DFT results

Compound	Case	Functional	Remark	Result
the reaction Hacac* → acac* + H* on Co/Si-terminated CoSi(100)	Hacac: acetylacetone (enol), acac: acetylacetonate	optB88-vdW//rev-vdW-DF2	not checked against measurements	reaction energy relative to isolated adsorbed species, without coadsorbate interactions -0.30 eV
CH₃CH₂CH* dissociation to CH₃CH₂C* + H* on the NiSi(111) surface exposing both Ni and Si	-	rev-vdW-DF2	not checked against measurements	reaction energy relative to isolated adsorbed species, without coadsorbate interactions 0.03 eV
H atom transfer from adsorbed CH₃NH to the Si-terminated (112) surface of tetragonal MoSi₂, leaving CH₂NH*	-	r2SCAN+rVV10//rev-vdW-DF2	not checked against measurements	reaction energy relative to isolated adsorbed species, without coadsorbate interactions 0.21 eV
surface reaction NH₃_ads + Cl_ads → NH₂_ads + HCl_ads on Si-terminated NbSi₂(10-12)	-	RPBE//rev-vdW-DF2	not checked against measurements	reaction energy relative to isolated adsorbed species, without coadsorbate interactions 0.71 eV
amorphous Al2O3 with 7.2 OH per nm²	reaction O-H* + MoO2Cl2 → O-MoO2Cl* + HCl at a full inhibitor layer of CF3COOH (bound by CF3COOH + OH* → C2O2F3* + H2O; 3.6 per nm²), 1.11 nm² cell	rev-vdW-DF2//r2SCAN+rVV10	not checked against measurements; one patch of a glass that a learned potential made; other bonds change too; the slab has a lower form	reaction energy to the adsorbed products, relative to the separated reactants 0.14 eV; reaction energy from the separated reactants to the separated products 0.39 eV
the reaction cyclo[C(CH3)CH2CH2CH2CH2]* → cyclo[C(CH3)CH2CH2CH2CH]* + H* on Ir(211)	-	r2SCAN+rVV10//rev-vdW-DF2	not checked against measurements	reaction energy relative to isolated adsorbed species, without coadsorbate interactions -1.11 eV
reaction Rh(MeCp)* + O* → Rh(cyclo[C(CH2)CHCHCHCH])* + OH* on Rh(111)	-	rev-vdW-DF2	this method puts whole depositions too far uphill	reaction energy relative to isolated adsorbed species, without coadsorbate interactions 0.04 eV
β-Si3N4(0001) with 6.0 OH and 6.0 NH per nm², carrying the product of O-H* + Ru(EtCp)2 → O-Ru(EtCp)* + EtCpH	reaction Ru(EtCp)* + H2 → RuH* + EtCpH, cell footprint 1.50 nm²	optB88-vdW//r2SCAN+rVV10	not checked against measurements; a structure isn't fully relaxed; the slab has a lower form	reaction energy from the separated reactants to the separated products 3.59 eV; product desorption energy 3.42 eV
Ag(111) with 3.5 Br per nm² on its terrace	etch step *AgBr + *Br → AgBr2(g) (the Ag is an adatom, and takes Br from the terrace), 1.15 nm² cell	r2SCAN+rVV10	not checked against measurements; another form of the site takes a further ligand with no barrier; the open-shell product is less sure	reaction energy to the separated products 3.61 eV
reaction Ru(C2H5)Cp(CO)2* → Ru(C2H4)Cp(CO)2* + H* on Ru(10-11)	-	optB88-vdW//rev-vdW-DF2	this method puts whole depositions too far uphill; a ligand is bound by another atom than usual	reaction energy relative to isolated adsorbed species, without coadsorbate interactions -1.82 eV
the reaction CO* → C* + O* on Mo(110)	-	r2SCAN+rVV10//rev-vdW-DF2	not checked against measurements	reaction energy relative to isolated adsorbed species, without coadsorbate interactions -1.88 eV
cleavage of hydrogen from surface-bound RuH₂(PF₃)₃, with RuH(PF₃)₃ and H both staying adsorbed, on RuAl(100) terminated by aluminum	-	RPBE//rev-vdW-DF2	this method puts whole depositions too far uphill	reaction energy relative to isolated adsorbed species, without coadsorbate interactions -0.76 eV